DFT results

At the DFT (PBEsol) level, tetragonal B2Rh2Zn (#139) shows a density of states within about 0.2 eV of the Fermi level of 0.244 states/eV per atom, a shear modulus (Hill average) of 106.7 GPa, a Young's modulus (Hill average) of 276.0 GPa, an elastic constant C11 of 349.2 GPa, an elastic constant C12 of 145.4 GPa and an elastic constant C13 of 170.9 GPa.
At the RPA@PBEsol level, MoMnFeAl (No. 99) (remark: doubtful: it includes the strain energy of another functional's geometry) shows an energy of formation of -0.13 eV/atom.
According to DFT (r2SCAN), NiAlGe (No. 216) has a lowest optical phonon at the zone centre (negative if imaginary) of 212.0 cm⁻¹.
At the vdW-DF2 level, NiCu$_{2}$ (No. 164) (+2.25% axial strain in the [11-20] direction) shows a density of states within about 0.2 eV of the Fermi level of 0.657 states/eV per atom, a mean Fermi velocity of 4.460 10⁵ m/s, an energy relative to the unstrained cell of 2.405 meV/atom and a uniaxial stress, positive in tension of 1.946 GPa.